Calculated properties

hexagonal RbBrCl2 (space group P63/mmc)
functional: PBEsol
heat of formation: -1.1 eV per atom
measured: RbBrCl2 (phase not stated): formation enthalpy -116.2 kcal/mol (298 K)

trigonal Mg3Zn2 (space group P-3m1)
functional: PBEsol
DOS near EF (about ±0.2 eV): 0.226 states/eV per atom
G_Hill: 33.00 GPa
Young's modulus (Voigt–Reuss–Hill average): 80.70 GPa
elastic stiffness constant C11: 85.72 GPa
elastic stiffness constant C12: 34.69 GPa
elastic stiffness constant C13: 19.95 GPa